First-principles data

Calculations on Au₂K₂Mg (space group Immm) with r²SCAN+rVV10 yield a G-modulus of 15 GPa and an elastic modulus (E) of 38 GPa. Calculations on the (112̄1) facet of Ca₃GeMg₆Si₃Sn (space group P6₃) with r²SCAN (remark: may be polar) yield an E_surf of 0.97 J m-2. With r²SCAN, we obtain for LaScSe₃ (space group Pnma) a bulk modulus B0 of 65 GPa. Calculations on GaAlF6 (space group P312) with PBE0 yield a theoretical smallest direct gap of 9.40 eV, a crystallographic density Dx of 4.18 g/cm³ and an energy above the lowest-energy combination of other phases of 53 meV/atom. Calculations on Sr3Pd2Cu (space group P-3m1) with r²SCAN yield a bulk modulus B0 of 41 GPa. Calculations on Ge₂MgMnO₆ (space group R3) with r²SCAN+U yield a formation energy of -2.21 eV/atom. Calculations on Be₂LaN₂ (space group I4/mcm) with r²SCAN+rVV10 yield a theoretical E_gap of 0.00 eV. Calculations on ordered Tl₂SiTe₂.₅Se₀.₅ (space group P2₁) (temperature: 600, bands: hse06, carriers: electrons, doping: 19) with AMSET without the carriers' screening of phonons (r²SCAN's bands fitted to HSE06's, with spin-orbit coupling) yield an AMSET-calculated electron mobility μe at 600 K of 11 cm2/V·s, a second-best-axis μn at 600 K computed with AMSET of 8 cm2/V·s, a relative contribution of polar optical phonons to electron scattering in the pure crystal at 600 K of 95 %, a 1/τ_POP (electrons, pure crystal, 600 K) of 200.5 per ps, an AMSET carrier mobility at an n-type doping level of 10¹⁹ cm⁻³ and T = 600 K of 11 cm2/V·s and an n-type electrical conductivity from AMSET at a carrier density of 10¹⁹ cm⁻³ and T = 600 K of 17 S/cm. Calculations on Li3PbBi3ZnCl16 (space group P2) with an optimally tuned hybrid with spin-orbit coupling yield a theoretical E_gap of 4.11 eV. Calculations on PtW (space group Pmma) with r²SCAN+rVV10 yield a crystallographic density Dx of 20.81 g/cm³, an energy above the lowest-energy combination of other phases of 16 meV/atom, a cohesive energy Ec of 7.51 eV/atom and an electronic density of states at the Fermi level N(EF) of 0.59 per eV per atom. With r²SCAN, we obtain for B₁₀Sc₇Zn₃ (space group Amm2) a magnetic moment of 0.00 μB/atom. Calculations on AsGa₇N₈ (space group Cmc2₁) (carriers: electrons) with HSE06 with spin-orbit coupling where it matters, at 300 K yield an n-type DOS effective mass md* at the HSE06 level of 1.56 m_e.